Ca2Mg3Zn [R-3m, no. 166], neutral zinc antisite on the magnesium site (Zn_Mg), 24-atom host supercell, chemical potentials taken from the elemental phases / DFT-HSE06 (remark: doubtful: it includes the strain energy of another functional's geometry) / formation enthalpy: -0.18 eV
Co2BiO6 [P-31m, no. 162], neutral interstitial cobalt (Co_i), 27-atom host supercell, chemical potentials taken from the elemental phases / DFT-r2SCAN / formation enthalpy: -2.31 eV
MgTi4O8 [I-4m2], neutral Ti interstitial, 26-atom cell, from the pure elements / DFT-r2SCAN / formation enthalpy: -0.97 eV
SrCaO2 [P4/mmm, no. 123], neutral oxygen vacancy (V_O) (next to 4 Ca and 2 Sr), 32-atom host supercell, chemical potentials taken from the elemental phases / MACE-MPA-0+D3(BJ) (machine-learned potential) / formation enthalpy: 6.34 eV
WMo2Al [Fm-3m, no. 225], neutral aluminum antisite on the molybdenum site (Al_Mo), 32-atom host supercell, chemical potentials taken from the elemental phases / SevenNet-l3i5 (machine-learned potential) / formation enthalpy: 0.07 eV
SrPt2ZnIn [I-4m2, no. 119], neutral indium antisite on the strontium site (In_Sr), 25-atom host supercell, chemical potentials taken from the elemental phases / r2SCAN+SOC (remark: doubtful: it includes the strain energy of another functional's geometry) / formation enthalpy: 2.08 eV
Pt4Cu2Al9 [P-1, no. 2], neutral aluminum vacancy (V_Al) (next to 6 Al and 5 Pt), 30-atom host supercell, chemical potentials taken from the elemental phases / r2SCAN+SOC (remark: doubtful: it includes the strain energy of another functional's geometry) / formation enthalpy: 2.41 eV
TiMo2GaC2 [P63/mmc, no. 194], neutral gallium antisite on the titanium site (Ga_Ti), 48-atom host supercell, chemical potentials taken from the elemental phases / DFT (LDA) (remark: doubtful: it includes the strain energy of another functional's geometry) / formation enthalpy: 5.40 eV
YPtSi2 [P21/m], neutral Pt-on-Si antisite (3-fold site), 32-atom cell, from the pure elements / DFT-PBEsol / formation enthalpy: -0.53 eV
CsTlZn2Sb2 [P-3m1, no. 164], neutral zinc antisite on the antimony site (Zn_Sb), 24-atom host supercell, chemical potentials taken from the elemental phases / DFT-r2SCAN / formation enthalpy: 2.12 eV
Ba2MgP2 [Ibam, no. 72], neutral interstitial magnesium (Mg_i), 30-atom host supercell, chemical potentials taken from the elemental phases / r2SCAN+SOC (remark: doubtful: it includes the strain energy of another functional's geometry) / formation enthalpy: 1.88 eV
USeTe [Pnma, no. 62], neutral uranium vacancy (V_U), 24-atom host supercell, chemical potentials taken from the elemental phases / MACE-MPA-0 (machine-learned potential) / formation enthalpy: 2.70 eV
Ni2Cu4Al9 [P-3m1, no. 164], neutral interstitial nickel (Ni_i), 45-atom host supercell, chemical potentials taken from the elemental phases / MACE-MPA-0 (machine-learned potential) / formation enthalpy: -0.92 eV
Zn4Se3Te [I-42m, no. 121], neutral interstitial tellurium (Te_i), 32-atom host supercell, chemical potentials taken from the elemental phases / PET-OMat-S (machine-learned potential) / formation enthalpy: 2.63 eV
Ta2NbMoCo12 [C2, no. 5], neutral cobalt vacancy (V_Co) (site 1 of 6), 32-atom host supercell, chemical potentials taken from the elemental phases / DFT-HSE06 (remark: doubtful: it includes the strain energy of another functional's geometry) / formation enthalpy: 1.14 eV
Sc6InN7 [R-3], neutral Sc vacancy, 28-atom cell, from the pure elements / DFT-HSE06 (remark: doubtful: it includes the strain energy of another functional's geometry) / formation enthalpy: 10.99 eV
TiAg3Zn12 [P4/mmm, no. 123], neutral titanium antisite on the zinc site (Ti_Zn) (site 5 of 5), 32-atom host supercell, chemical potentials taken from the elemental phases / r2SCAN+SOC (remark: doubtful: it includes the strain energy of another functional's geometry) / formation enthalpy: 0.22 eV
BaVS2O8 [R-3, no. 148], neutral sulfur vacancy (Vac_S), 36-atom host supercell, chemical potentials taken from the elemental phases / DFT-r2SCAN / formation enthalpy: 1.62 eV
Ca2Pt7CuP3 [I-4m2, no. 119], neutral platinum vacancy (V_Pt) (site 3 of 4), 26-atom host supercell, chemical potentials taken from the elemental phases / DFT-HSE06 (remark: doubtful: it includes the strain energy of another functional's geometry) / formation enthalpy: 1.62 eV
LaPt2Zn2 [P4/mmm, no. 123], neutral interstitial zinc (Zn_i), 30-atom host supercell, chemical potentials taken from the elemental phases / SOGGA (remark: doubtful: it includes the strain energy of another functional's geometry) / formation enthalpy: 0.57 eV
Zr5Pb3Se [P63/mcm, no. 193], neutral interstitial lead (Pb_i), 36-atom host supercell, chemical potentials taken from the elemental phases / r2SCAN+SOC (remark: doubtful: it includes the strain energy of another functional's geometry) / formation enthalpy: 5.95 eV
Sc2Se3 [P-31c, no. 163], neutral interstitial selenium (Se_i), in the selenium-rich limit, using a cell of 40 atoms / MACE-MPA-0 (machine-learned potential) / formation enthalpy: 1.24 eV
Ag5Cu4 [P31m], neutral Ag vacancy (next to 6 Ag and 6 Cu), 27-atom cell, Ag-rich / DFT-r2SCAN (remark: doubtful) / formation enthalpy: 0.84 eV
Fr4AuCl3 [Cmmm], neutral Fr vacancy (next to 1 Au and 5 Cl), 32-atom cell, from the pure elements / DFT-r2SCAN / formation enthalpy: 4.32 eV
Ti5TaAl6 [Cmmm], neutral Al-on-Ti antisite (next to 8 Al, 1 Ta and 3 Ti), 36-atom cell, from the pure elements / DFT-r2SCAN / formation enthalpy: 0.34 eV
Ga3As2Sb [P-4m2, no. 115], neutral antimony vacancy (V_Sb), 24-atom host supercell, chemical potentials taken from the elemental phases / SOGGA / formation enthalpy: 2.40 eV
Ba2Pt4Ga3Sn [P-4m2, no. 115], neutral helium interstitial (He_i), 30-atom host supercell, chemical potentials taken from the elemental phases / DFT-PBEsol / formation enthalpy: 1.38 eV
LaPt4Ni [P-31m, no. 162], neutral platinum vacancy (V_Pt) (8-fold site), 36-atom host supercell, chemical potentials taken from the elemental phases / DFT-PBEsol / formation enthalpy: 2.30 eV
VW4Ge2Si8 [Fmm2, no. 42], neutral tungsten vacancy (Vac_W) (next to 1 Ge and 9 Si), 45-atom host supercell, chemical potentials taken from the elemental phases / r2SCAN+SOC (remark: doubtful: it includes the strain energy of another functional's geometry) / formation enthalpy: 3.34 eV
MgCdZn2O4 [I-42m, no. 121], neutral magnesium antisite on the zinc site (Mg_Zn), 32-atom host supercell, chemical potentials taken from the elemental phases / DFT-PBEsol / formation enthalpy: -2.44 eV
La3IrAu [Cmcm], neutral Ir vacancy, 30-atom cell, from the pure elements / optB88-vdW (remark: doubtful: it includes the strain energy of another functional's geometry) / formation enthalpy: 2.44 eV
BaCoGa4 [Pmma, no. 51], neutral gallium antisite on the cobalt site (Ga_Co), 24-atom host supercell, chemical potentials taken from the elemental phases / optPBE-vdW (remark: doubtful: it includes the strain energy of another functional's geometry) / formation enthalpy: 0.79 eV